Relaxed structures from a DFT study of Ta on W's site in free-standing monolayer WSe2 (2H) under 2% biaxial compression

They can include metastable forms and reference structures, such as a clean host or a free molecule. Learned potentials proposed many of the starting structures, and made any amorphous part.

A slab (Se72TaW35, charge +2, net moment 3 μB), relaxed in r2SCAN+rVV10:
108
Lattice="19.3992 0 0 -9.6996 16.8002 0 0 0 19" pbc="T T F"
Se 0 1.907 7.818
Se 3.235 1.868 7.801
Se 6.468 1.87 7.811
Se 9.701 1.869 7.806
Se 12.929 1.869 7.807
Se 16.169 1.866 7.822
Se -1.622 4.698 7.793
Se 1.623 4.685 7.805
Se 4.852 4.67 7.81
Se 8.084 4.669 7.808
Se 11.316 4.668 7.805
Se 14.547 4.671 7.806
Se -3.235 7.474 7.805
Se 0.002 7.475 7.808
Se 3.235 7.473 7.807
Se 6.467 7.468 7.802
Se 9.699 7.467 7.808
Se 12.933 7.467 7.806
Se -4.848 10.265 7.807
Se -1.616 10.269 7.806
Se 1.615 10.269 7.802
Se 4.847 10.264 7.808
Se 8.083 10.265 7.81
Se 11.316 10.266 7.81
Se -6.456 13.055 7.802
Se -3.23 13.067 7.809
Se 0 13.067 7.806
Se 3.228 13.063 7.809
Se 6.455 13.054 7.804
Se 9.701 13.067 7.802
Se -8.039 15.842 7.786
Se 8.049 15.849 7.818
Se -4.834 15.866 7.803
Se -1.613 15.868 7.806
Se 1.611 15.868 7.805
Se 4.822 15.858 7.794
W 3.267 0.008 9.5
W 6.472 -0.001 9.499
W 9.7 0.002 9.499
W 12.925 0 9.499
W 1.64 2.827 9.5
W 4.841 2.799 9.499
W 8.087 2.801 9.499
W 11.315 2.803 9.499
W 14.544 2.805 9.499
W -1.625 2.865 9.499
W -3.236 5.608 9.499
W -0.003 5.608 9.499
W 3.237 5.609 9.499
W 6.467 5.607 9.499
W 9.703 5.599 9.499
W 12.932 5.602 9.499
W -4.85 8.4 9.499
W -1.618 8.404 9.498
W 1.618 8.41 9.499
W 4.855 8.399 9.499
W 8.079 8.397 9.499
W 11.318 8.399 9.499
W -6.462 11.199 9.499
W -3.232 11.199 9.498
W 0.002 11.2 9.498
W 3.227 11.196 9.499
W 6.462 11.195 9.499
W 9.698 11.209 9.5
W -4.851 14.002 9.499
W -1.613 14.002 9.498
W 1.613 14.002 9.499
W 4.844 14.001 9.499
W 8.072 13.968 9.5
W 11.329 13.968 9.5
Ta -9.652 16.774 9.5
W 6.409 16.777 9.5
Se -0.001 1.908 11.182
Se 3.235 1.868 11.199
Se 6.469 1.87 11.187
Se 9.701 1.868 11.192
Se 12.929 1.869 11.191
Se 16.168 1.867 11.177
Se -1.622 4.699 11.205
Se 1.623 4.685 11.194
Se 4.853 4.67 11.189
Se 8.084 4.669 11.189
Se 11.316 4.668 11.192
Se 14.547 4.671 11.191
Se -3.235 7.474 11.192
Se 0.002 7.476 11.189
Se 3.235 7.474 11.191
Se 6.467 7.468 11.196
Se 9.7 7.466 11.189
Se 12.933 7.467 11.192
Se -4.848 10.265 11.19
Se -1.616 10.269 11.191
Se 1.615 10.27 11.195
Se 4.846 10.264 11.19
Se 8.083 10.264 11.189
Se 11.316 10.265 11.188
Se -6.455 13.055 11.196
Se -3.23 13.067 11.188
Se 0 13.067 11.191
Se 3.228 13.063 11.189
Se 6.454 13.054 11.195
Se 9.701 13.066 11.198
Se -8.038 15.842 11.214
Se 8.049 15.848 11.183
Se -4.833 15.866 11.196
Se -1.613 15.868 11.191
Se 1.61 15.867 11.192
Se 4.821 15.858 11.205

A slab (Se72TaW35, charge +2, net moment 1 μB), relaxed in r2SCAN+rVV10:
108
Lattice="19.3992 0 0 -9.6996 16.8002 0 0 0 19" pbc="T T F"
Se 0.002 1.898 7.797
Se 3.231 1.864 7.818
Se 6.469 1.867 7.809
Se 9.7 1.865 7.806
Se 12.927 1.866 7.807
Se 16.162 1.869 7.809
Se -1.621 4.676 7.808
Se 1.62 4.683 7.799
Se 4.852 4.668 7.809
Se 8.082 4.666 7.81
Se 11.315 4.667 7.808
Se 14.547 4.668 7.81
Se -3.234 7.471 7.806
Se 0 7.469 7.809
Se 3.233 7.469 7.81
Se 6.466 7.467 7.806
Se 9.7 7.465 7.809
Se 12.932 7.465 7.807
Se -4.846 10.263 7.807
Se -1.616 10.266 7.806
Se 1.615 10.268 7.806
Se 4.847 10.264 7.808
Se 8.08 10.261 7.807
Se 11.316 10.264 7.81
Se -6.459 13.056 7.806
Se -3.231 13.064 7.81
Se 0.001 13.064 7.806
Se 3.228 13.063 7.806
Se 6.459 13.057 7.808
Se 9.7 13.062 7.811
Se 8.054 15.848 7.788
Se -8.054 15.851 7.798
Se -4.833 15.861 7.798
Se -1.614 15.864 7.809
Se 1.613 15.865 7.807
Se 4.84 15.864 7.809
W 6.468 -0.001 9.5
W 9.699 0 9.5
W 12.924 -0.001 9.5
W 16.153 0.002 9.5
W 1.621 2.837 9.5
W 4.851 2.801 9.5
W 8.087 2.796 9.5
W 11.313 2.801 9.5
W 14.543 2.798 9.5
W 17.77 2.814 9.5
W -3.236 5.609 9.5
W 0.003 5.601 9.5
W 3.234 5.6 9.5
W 6.466 5.604 9.5
W 9.698 5.599 9.5
W 12.931 5.601 9.5
W -1.618 8.402 9.5
W 1.616 8.406 9.5
W 4.85 8.399 9.5
W 8.082 8.396 9.5
W 11.318 8.397 9.5
W 14.547 8.398 9.5
W -6.459 11.193 9.5
W -3.231 11.196 9.5
W -0.002 11.199 9.5
W 3.231 11.197 9.5
W 6.463 11.193 9.5
W 9.695 11.195 9.5
W -8.072 13.979 9.5
W -4.849 14.002 9.5
W -1.611 13.996 9.5
W 1.614 13.998 9.5
W 4.841 13.993 9.5
W 8.075 13.986 9.5
W -6.43 16.785 9.5
Ta 9.688 16.794 9.5
Se 0.002 1.898 11.203
Se 3.231 1.864 11.183
Se 6.469 1.867 11.191
Se 9.701 1.865 11.194
Se 12.927 1.866 11.192
Se 16.161 1.869 11.191
Se -1.621 4.676 11.192
Se 1.62 4.683 11.202
Se 4.852 4.668 11.192
Se 8.083 4.665 11.191
Se 11.315 4.667 11.192
Se 14.547 4.668 11.19
Se -3.234 7.471 11.194
Se 0 7.469 11.191
Se 3.233 7.469 11.191
Se 6.466 7.467 11.194
Se 9.7 7.464 11.192
Se 12.932 7.465 11.193
Se -4.846 10.262 11.194
Se -1.616 10.266 11.194
Se 1.615 10.268 11.194
Se 4.847 10.264 11.193
Se 8.08 10.261 11.193
Se 11.316 10.263 11.19
Se -6.459 13.056 11.195
Se -3.231 13.064 11.19
Se 0.001 13.064 11.194
Se 3.228 13.063 11.194
Se 6.459 13.058 11.192
Se 9.7 13.062 11.19
Se 8.053 15.849 11.212
Se -8.054 15.851 11.202
Se -4.833 15.861 11.202
Se -1.614 15.864 11.191
Se 1.613 15.865 11.193
Se 4.84 15.864 11.19

A slab (Se72TaW35, charge +1), relaxed in r2SCAN+rVV10:
108
Lattice="19.3992 0 0 -9.6996 16.8002 0 0 0 19" pbc="T T F"
Se 0.004 1.899 7.789
Se 3.236 1.864 7.816
Se 6.466 1.867 7.813
Se 9.702 1.867 7.808
Se 12.93 1.864 7.81
Se 16.158 1.87 7.804
Se -1.619 4.669 7.817
Se 1.62 4.678 7.808
Se 4.854 4.671 7.807
Se 8.084 4.664 7.81
Se 11.314 4.667 7.808
Se 14.549 4.67 7.809
Se -3.234 7.47 7.807
Se 0.001 7.472 7.806
Se 3.233 7.467 7.811
Se 6.464 7.466 7.809
Se 9.701 7.467 7.811
Se 12.934 7.463 7.808
Se -4.846 10.264 7.81
Se -1.614 10.264 7.808
Se 1.613 10.267 7.808
Se 4.849 10.265 7.811
Se 8.082 10.261 7.807
Se 11.315 10.265 7.812
Se -6.453 13.053 7.797
Se -3.232 13.065 7.814
Se 0.002 13.066 7.808
Se 3.23 13.062 7.808
Se 6.454 13.055 7.801
Se 9.703 13.069 7.82
Se -8.056 15.85 7.803
Se 8.058 15.846 7.793
Se -4.835 15.863 7.802
Se -1.612 15.863 7.808
Se 1.611 15.864 7.806
Se 4.845 15.866 7.815
W 9.699 0.001 9.5
W 16.163 0.013 9.499
Ta 19.39 0.011 9.5
W 1.621 2.818 9.5
W 4.848 2.809 9.5
W 8.087 2.796 9.5
W 11.317 2.802 9.5
W 14.547 2.804 9.499
W 17.771 2.792 9.5
W -3.237 5.611 9.5
W 0.005 5.613 9.5
W 3.238 5.599 9.5
W 6.469 5.601 9.5
W 9.698 5.601 9.5
W 12.93 5.596 9.5
W -4.851 8.399 9.5
W -1.617 8.397 9.5
W 1.617 8.403 9.5
W 4.848 8.4 9.5
W 8.081 8.396 9.5
W 11.322 8.397 9.5
W -6.462 11.198 9.5
W -3.226 11.195 9.5
W -0.002 11.201 9.5
W 3.228 11.196 9.5
W 6.47 11.198 9.5
W 9.693 11.196 9.5
W -8.048 13.972 9.5
W -4.856 14.001 9.5
W -1.611 13.997 9.5
W 1.618 14 9.5
W 4.846 13.99 9.499
W 8.055 13.981 9.5
W -6.434 16.793 9.5
W -3.225 16.794 9.5
W 3.22 16.794 9.499
Se 0.004 1.899 11.211
Se 3.236 1.864 11.185
Se 6.467 1.867 11.187
Se 9.702 1.867 11.191
Se 12.93 1.864 11.188
Se 16.158 1.87 11.195
Se -1.619 4.669 11.183
Se 1.62 4.678 11.193
Se 4.854 4.671 11.194
Se 8.085 4.664 11.19
Se 11.314 4.667 11.191
Se 14.549 4.67 11.19
Se -3.234 7.47 11.193
Se 0.001 7.472 11.194
Se 3.233 7.467 11.19
Se 6.465 7.466 11.192
Se 9.701 7.467 11.19
Se 12.934 7.463 11.191
Se -4.846 10.264 11.19
Se -1.614 10.264 11.192
Se 1.613 10.267 11.192
Se 4.849 10.266 11.189
Se 8.082 10.261 11.193
Se 11.315 10.265 11.188
Se -6.453 13.053 11.203
Se -3.232 13.065 11.186
Se 0.003 13.066 11.191
Se 3.23 13.062 11.191
Se 6.454 13.055 11.198
Se 9.702 13.069 11.18
Se -8.057 15.85 11.197
Se 8.057 15.846 11.206
Se -4.835 15.863 11.198
Se -1.611 15.863 11.192
Se 1.611 15.864 11.193
Se 4.844 15.866 11.183

A slab (Se72TaW35, charge +1, net moment 2 μB), relaxed in r2SCAN+rVV10:
108
Lattice="19.3992 0 0 -9.6996 16.8002 0 0 0 19" pbc="T T F"
Se 0 1.898 7.795
Se 3.235 1.867 7.813
Se 6.47 1.866 7.809
Se 9.7 1.866 7.808
Se 12.93 1.866 7.809
Se 16.165 1.867 7.814
Se -1.62 4.678 7.805
Se 1.621 4.677 7.806
Se 4.852 4.668 7.81
Se 8.084 4.666 7.809
Se 11.316 4.666 7.809
Se 14.548 4.668 7.809
Se -3.233 7.47 7.808
Se 0.001 7.47 7.809
Se 3.234 7.47 7.808
Se 6.467 7.466 7.808
Se 9.7 7.466 7.809
Se 12.933 7.466 7.808
Se -4.846 10.264 7.808
Se -1.615 10.267 7.807
Se 1.616 10.267 7.807
Se 4.847 10.264 7.808
Se 8.082 10.263 7.81
Se 11.318 10.263 7.81
Se -6.458 13.057 7.806
Se -3.23 13.064 7.809
Se 0 13.065 7.807
Se 3.231 13.064 7.809
Se 6.459 13.057 7.806
Se 9.7 13.064 7.813
Se -8.055 15.85 7.794
Se -4.838 15.864 7.806
Se -1.613 15.865 7.808
Se 1.614 15.865 7.808
Se 4.838 15.863 7.805
Se 8.056 15.85 7.795
Ta 0.001 -0.001 9.5
W 9.7 0 9.499
W -1.624 2.821 9.499
W 1.625 2.82 9.5
W 4.854 2.801 9.5
W 8.086 2.799 9.5
W 11.314 2.799 9.499
W 14.546 2.801 9.499
W -3.234 5.605 9.499
W 0 5.603 9.499
W 3.235 5.605 9.5
W 6.468 5.602 9.5
W 9.7 5.599 9.5
W 12.933 5.602 9.499
W -4.85 8.399 9.499
W -1.617 8.403 9.499
W 1.618 8.403 9.499
W 4.85 8.399 9.5
W 8.082 8.397 9.5
W 11.318 8.397 9.5
W -6.461 11.195 9.5
W -3.23 11.197 9.5
W 0 11.2 9.499
W 3.231 11.197 9.5
W 6.462 11.195 9.5
W 9.7 11.196 9.5
W -8.069 13.983 9.5
W -4.846 13.998 9.5
W -1.613 13.998 9.5
W 1.614 13.998 9.499
W 4.847 13.998 9.5
W 8.07 13.982 9.5
W -6.445 16.796 9.5
W -3.227 16.798 9.5
W 3.228 16.798 9.499
W 6.444 16.795 9.5
Se 0 1.898 11.205
Se 3.235 1.867 11.186
Se 6.47 1.867 11.19
Se 9.7 1.866 11.191
Se 12.93 1.866 11.19
Se 16.165 1.867 11.185
Se -1.62 4.678 11.194
Se 1.621 4.677 11.193
Se 4.852 4.668 11.19
Se 8.084 4.666 11.19
Se 11.316 4.666 11.189
Se 14.548 4.668 11.19
Se -3.233 7.47 11.19
Se 0 7.47 11.19
Se 3.234 7.47 11.191
Se 6.467 7.466 11.191
Se 9.7 7.465 11.19
Se 12.933 7.466 11.191
Se -4.846 10.264 11.191
Se -1.615 10.267 11.192
Se 1.615 10.267 11.192
Se 4.847 10.264 11.191
Se 8.082 10.263 11.19
Se 11.318 10.263 11.19
Se -6.458 13.057 11.193
Se -3.23 13.064 11.19
Se 0 13.065 11.192
Se 3.23 13.064 11.19
Se 6.459 13.057 11.193
Se 9.7 13.064 11.187
Se -8.055 15.85 11.206
Se -4.838 15.864 11.193
Se -1.613 15.865 11.191
Se 1.614 15.865 11.19
Se 4.838 15.863 11.194
Se 8.055 15.85 11.205

A slab (Se72TaW35, net moment 1 μB), relaxed in r2SCAN+rVV10:
108
Lattice="19.3992 0 0 -9.6996 16.8002 0 0 0 19" pbc="T T F"
Se -0.002 1.896 7.8
Se 3.235 1.869 7.812
Se 6.47 1.866 7.808
Se 9.699 1.865 7.81
Se 12.931 1.866 7.81
Se 16.169 1.864 7.822
Se -1.62 4.681 7.801
Se 1.621 4.676 7.809
Se 4.85 4.667 7.812
Se 8.084 4.667 7.81
Se 11.317 4.665 7.812
Se 14.549 4.666 7.811
Se -3.233 7.469 7.811
Se 0 7.469 7.812
Se 3.234 7.472 7.807
Se 6.467 7.466 7.81
Se 9.7 7.465 7.81
Se 12.933 7.467 7.81
Se -4.846 10.264 7.809
Se -1.615 10.268 7.809
Se 1.617 10.267 7.81
Se 4.846 10.264 7.808
Se 8.082 10.265 7.812
Se 11.319 10.263 7.809
Se -6.462 13.06 7.814
Se -3.229 13.064 7.808
Se -0.001 13.065 7.809
Se 3.231 13.065 7.811
Se 6.462 13.059 7.812
Se 9.7 13.06 7.81
Se -8.056 15.85 7.787
Se -4.842 15.865 7.811
Se -1.614 15.865 7.809
Se 1.615 15.865 7.812
Se 4.836 15.861 7.803
Se 8.055 15.851 7.798
W 3.242 -0.001 9.499
W 6.473 0 9.499
W 12.932 -0.001 9.501
W -1.62 2.835 9.5
W 1.628 2.816 9.5
W 4.856 2.797 9.499
W 8.084 2.8 9.499
W 11.314 2.797 9.5
W 14.546 2.8 9.501
W -3.232 5.602 9.5
W -0.003 5.6 9.5
W 3.234 5.61 9.499
W 6.467 5.601 9.499
W 9.7 5.599 9.5
W 12.934 5.603 9.5
W -4.849 8.4 9.5
W -1.616 8.405 9.5
W 1.618 8.402 9.499
W 4.85 8.4 9.499
W 8.084 8.398 9.5
W 11.316 8.398 9.5
W -6.461 11.192 9.5
W -3.232 11.199 9.5
W 0.001 11.199 9.5
W 3.233 11.198 9.5
W 6.458 11.193 9.5
W 9.704 11.195 9.5
W -4.839 13.995 9.5
W -1.615 13.998 9.5
W 1.612 13.996 9.5
W 4.845 14.001 9.501
W 8.082 13.983 9.5
W 11.315 13.991 9.5
Ta -9.689 16.79 9.5
W 0 16.798 9.5
W 6.437 16.784 9.501
Se -0.001 1.896 11.2
Se 3.236 1.869 11.187
Se 6.47 1.866 11.19
Se 9.698 1.865 11.19
Se 12.931 1.867 11.191
Se 16.169 1.865 11.18
Se -1.619 4.682 11.199
Se 1.621 4.676 11.19
Se 4.85 4.667 11.186
Se 8.083 4.667 11.189
Se 11.317 4.666 11.188
Se 14.549 4.667 11.189
Se -3.232 7.469 11.189
Se 0.001 7.469 11.187
Se 3.234 7.471 11.191
Se 6.467 7.466 11.189
Se 9.699 7.465 11.189
Se 12.933 7.467 11.19
Se -4.846 10.264 11.191
Se -1.615 10.268 11.191
Se 1.616 10.267 11.19
Se 4.846 10.263 11.192
Se 8.083 10.265 11.188
Se 11.319 10.263 11.19
Se -6.462 13.06 11.186
Se -3.229 13.064 11.192
Se -0.001 13.064 11.191
Se 3.23 13.064 11.19
Se 6.462 13.059 11.189
Se 9.7 13.06 11.19
Se -8.055 15.85 11.213
Se -4.842 15.865 11.187
Se -1.614 15.865 11.19
Se 1.615 15.865 11.188
Se 4.836 15.861 11.199
Se 8.056 15.851 11.203

A slab (Se72TaW35, charge +1, net moment 2 μB), relaxed in HSE06:
108
Lattice="19.3288 0 0 -9.6644 16.7392 0 0 0 19" pbc="T T F"
Se 0 1.895 7.798
Se 3.224 1.861 7.819
Se 6.447 1.86 7.813
Se 9.665 1.86 7.811
Se 12.883 1.86 7.813
Se 16.105 1.861 7.819
Se -1.615 4.663 7.808
Se 1.614 4.662 7.81
Se 4.834 4.652 7.814
Se 8.054 4.65 7.814
Se 11.274 4.65 7.814
Se 14.494 4.653 7.813
Se -3.222 7.443 7.813
Se 0 7.443 7.814
Se 3.222 7.443 7.813
Se 6.443 7.439 7.812
Se 9.664 7.439 7.814
Se 12.886 7.44 7.811
Se -4.829 10.227 7.812
Se -1.609 10.23 7.811
Se 1.61 10.23 7.811
Se 4.829 10.227 7.812
Se 8.052 10.226 7.814
Se 11.276 10.226 7.814
Se -6.434 13.01 7.81
Se -3.218 13.017 7.814
Se 0.001 13.017 7.811
Se 3.219 13.017 7.814
Se 6.435 13.01 7.809
Se 9.665 13.017 7.818
Se -8.021 15.791 7.796
Se -4.819 15.806 7.809
Se -1.606 15.807 7.812
Se 1.607 15.808 7.813
Se 4.819 15.806 7.808
Se 8.024 15.792 7.798
Ta 0.004 -0.002 9.5
W 9.664 0.001 9.5
W -1.619 2.815 9.5
W 1.62 2.812 9.5
W 4.837 2.792 9.5
W 8.057 2.789 9.5
W 11.272 2.789 9.5
W 14.492 2.792 9.5
W -3.223 5.585 9.5
W -0.001 5.582 9.5
W 3.222 5.585 9.5
W 6.444 5.582 9.5
W 9.664 5.58 9.5
W 12.885 5.583 9.5
W -4.834 8.369 9.5
W -1.611 8.374 9.5
W 1.612 8.373 9.5
W 4.833 8.369 9.5
W 8.052 8.367 9.5
W 11.277 8.367 9.5
W -6.438 11.155 9.5
W -3.218 11.156 9.5
W 0 11.159 9.5
W 3.219 11.156 9.5
W 6.438 11.155 9.5
W 9.664 11.154 9.5
W -8.038 13.931 9.5
W -4.828 13.947 9.5
W -1.606 13.947 9.5
W 1.607 13.947 9.499
W 4.83 13.948 9.5
W 8.04 13.93 9.5
W -6.419 16.735 9.5
W -3.214 16.737 9.5
W 3.217 16.737 9.5
W 6.417 16.734 9.5
Se 0 1.895 11.202
Se 3.224 1.86 11.182
Se 6.447 1.86 11.186
Se 9.665 1.86 11.188
Se 12.882 1.86 11.186
Se 16.105 1.861 11.181
Se 8.055 4.65 11.186
Se -1.615 4.663 11.192
Se 1.614 4.662 11.191
Se 4.834 4.652 11.186
Se 11.274 4.65 11.186
Se 14.494 4.652 11.186
Se -3.222 7.443 11.187
Se 0 7.443 11.186
Se 3.222 7.443 11.187
Se 6.443 7.439 11.188
Se 9.665 7.439 11.186
Se 12.886 7.44 11.188
Se -4.829 10.227 11.187
Se -1.609 10.23 11.189
Se 1.61 10.23 11.188
Se 4.829 10.227 11.187
Se 8.052 10.226 11.186
Se 11.276 10.226 11.186
Se -6.434 13.01 11.19
Se -3.217 13.017 11.186
Se 0.001 13.017 11.188
Se 3.219 13.017 11.186
Se 6.434 13.01 11.19
Se 9.665 13.017 11.182
Se -8.022 15.791 11.204
Se -4.818 15.806 11.19
Se -1.606 15.807 11.187
Se 1.607 15.808 11.186
Se 4.819 15.806 11.191
Se 8.024 15.792 11.201

A slab (Se72TaW35, net moment 1 μB), relaxed in HSE06:
108
Lattice="19.3288 0 0 -9.6644 16.7392 0 0 0 19" pbc="T T F"
Se -0.001 1.893 7.805
Se 3.227 1.862 7.815
Se 6.448 1.86 7.813
Se 9.663 1.859 7.813
Se 12.883 1.86 7.814
Se 16.111 1.858 7.829
Se 11.276 4.649 7.816
Se -1.614 4.669 7.801
Se 1.615 4.659 7.814
Se 4.833 4.651 7.817
Se 8.054 4.651 7.814
Se 14.495 4.651 7.815
Se -3.222 7.443 7.816
Se 0.001 7.443 7.816
Se 3.223 7.444 7.812
Se 6.444 7.439 7.814
Se 9.664 7.438 7.814
Se 12.886 7.441 7.813
Se -4.829 10.228 7.813
Se -1.61 10.232 7.813
Se 1.61 10.23 7.814
Se 4.829 10.226 7.812
Se 8.053 10.227 7.817
Se 11.278 10.225 7.813
Se -6.439 13.013 7.818
Se -3.218 13.017 7.812
Se -0.002 13.017 7.813
Se 3.219 13.017 7.816
Se 6.437 13.011 7.815
Se 9.665 13.013 7.814
Se -8.021 15.791 7.784
Se -4.824 15.809 7.818
Se -1.609 15.807 7.813
Se 1.608 15.808 7.816
Se 4.814 15.802 7.801
Se 8.024 15.793 7.805
W 3.228 0.002 9.5
W 6.451 0.001 9.5
W 9.663 0 9.5
W 12.886 -0.002 9.5
W -1.613 2.837 9.5
W 1.628 2.804 9.5
W 4.839 2.787 9.5
W 8.055 2.791 9.5
W 11.273 2.787 9.5
W 14.491 2.792 9.5
W -3.22 5.581 9.5
W -0.006 5.581 9.5
W 3.222 5.591 9.5
W 6.445 5.581 9.5
W 9.665 5.579 9.5
W 12.887 5.583 9.5
W -4.833 8.37 9.5
W -1.61 8.376 9.5
W 1.613 8.372 9.5
W 4.832 8.369 9.5
W 8.054 8.367 9.5
W 11.274 8.367 9.5
W -6.439 11.151 9.5
W -3.22 11.159 9.5
W 0 11.159 9.5
W 3.221 11.156 9.5
W 6.433 11.153 9.5
W 9.67 11.155 9.5
W -4.823 13.944 9.5
W -1.61 13.948 9.5
W 1.606 13.945 9.5
W 8.052 13.927 9.5
W 11.274 13.942 9.5
W 4.827 13.953 9.5
Ta -9.64 16.725 9.5
W 6.402 16.717 9.5
Se -0.001 1.893 11.195
Se 3.227 1.862 11.185
Se 6.448 1.86 11.188
Se 9.663 1.859 11.187
Se 12.883 1.86 11.186
Se 16.111 1.858 11.171
Se 11.275 4.649 11.184
Se -1.614 4.669 11.199
Se 1.615 4.659 11.186
Se 4.833 4.651 11.183
Se 8.054 4.651 11.186
Se 14.495 4.651 11.186
Se -3.222 7.443 11.184
Se 0.001 7.443 11.184
Se 3.223 7.444 11.189
Se 6.444 7.439 11.186
Se 9.664 7.438 11.186
Se 12.886 7.441 11.187
Se -4.83 10.228 11.187
Se -1.61 10.232 11.188
Se 1.61 10.23 11.187
Se 4.829 10.226 11.189
Se 8.053 10.227 11.184
Se 11.278 10.225 11.187
Se -6.439 13.013 11.182
Se -3.218 13.017 11.189
Se -0.002 13.017 11.188
Se 3.219 13.017 11.185
Se 6.437 13.011 11.185
Se 9.665 13.013 11.186
Se -8.021 15.791 11.216
Se -4.824 15.809 11.183
Se -1.609 15.807 11.187
Se 1.608 15.808 11.184
Se 4.814 15.802 11.199
Se 8.024 15.793 11.195

A slab (Se72TaW35, charge +2, net moment 1 μB), relaxed in HSE06:
108
Lattice="19.3288 0 0 -9.6644 16.7392 0 0 0 19" pbc="T T F"
Se -0.002 1.895 7.805
Se 3.226 1.862 7.815
Se 6.45 1.86 7.81
Se 9.664 1.859 7.809
Se 12.883 1.861 7.812
Se 16.111 1.858 7.825
Se 11.275 4.649 7.814
Se -1.614 4.67 7.797
Se 1.616 4.662 7.808
Se 4.835 4.652 7.814
Se 8.055 4.65 7.812
Se 14.494 4.651 7.813
Se -3.222 7.443 7.814
Se 0.001 7.443 7.815
Se 3.223 7.445 7.81
Se 6.444 7.439 7.81
Se 9.664 7.437 7.811
Se 12.886 7.44 7.809
Se -4.829 10.227 7.81
Se -1.609 10.232 7.809
Se 1.61 10.23 7.81
Se 4.828 10.225 7.809
Se 8.053 10.225 7.814
Se 11.278 10.223 7.811
Se -6.437 13.011 7.815
Se -3.216 13.016 7.81
Se -0.001 13.016 7.809
Se 3.218 13.017 7.814
Se 6.436 13.009 7.812
Se 9.665 13.012 7.812
Se -8.02 15.79 7.786
Se -4.82 15.807 7.813
Se -1.607 15.807 7.811
Se 1.608 15.808 7.815
Se 4.813 15.802 7.798
Se 8.022 15.793 7.803
W 3.234 -0.001 9.5
W 6.451 0.001 9.5
W 9.663 0.002 9.5
W 12.888 -0.001 9.5
W -1.616 2.84 9.5
W 1.627 2.812 9.5
W 4.84 2.788 9.5
W 8.058 2.79 9.5
W 11.271 2.786 9.5
W 14.492 2.791 9.5
W -3.219 5.579 9.5
W -0.005 5.577 9.5
W 3.222 5.589 9.5
W 6.445 5.582 9.5
W 9.665 5.579 9.5
W 12.887 5.585 9.5
W -1.611 8.378 9.5
W 1.614 8.374 9.5
W 4.834 8.369 9.5
W 8.053 8.366 9.5
W 11.276 8.365 9.5
W 14.494 8.369 9.5
W -6.438 11.15 9.5
W -3.219 11.158 9.5
W 0 11.159 9.5
W 3.22 11.155 9.5
W 6.435 11.151 9.5
W 9.669 11.154 9.5
W -4.822 13.945 9.5
W -1.607 13.947 9.5
W 1.604 13.945 9.5
W 8.05 13.927 9.5
W 11.276 13.939 9.5
W 4.829 13.954 9.5
Ta -9.645 16.725 9.5
W 6.4 16.719 9.5
Se -0.002 1.895 11.195
Se 3.226 1.863 11.185
Se 6.449 1.86 11.189
Se 9.664 1.859 11.191
Se 12.882 1.861 11.188
Se 16.111 1.858 11.175
Se 11.275 4.649 11.186
Se -1.614 4.671 11.203
Se 1.616 4.663 11.191
Se 4.835 4.652 11.186
Se 8.055 4.65 11.188
Se 14.494 4.651 11.187
Se -3.222 7.443 11.186
Se 0.001 7.443 11.184
Se 3.223 7.445 11.19
Se 6.444 7.439 11.19
Se 9.664 7.437 11.188
Se 12.886 7.44 11.191
Se -4.828 10.227 11.189
Se -1.609 10.232 11.191
Se 1.61 10.23 11.19
Se 4.828 10.225 11.191
Se 8.053 10.225 11.186
Se 11.278 10.223 11.189
Se -6.437 13.011 11.185
Se -3.216 13.016 11.19
Se -0.001 13.016 11.191
Se 3.218 13.016 11.186
Se 6.436 13.009 11.188
Se 9.665 13.012 11.188
Se -8.02 15.79 11.214
Se -4.82 15.807 11.187
Se -1.607 15.807 11.189
Se 1.608 15.808 11.185
Se 4.812 15.802 11.202
Se 8.022 15.793 11.198
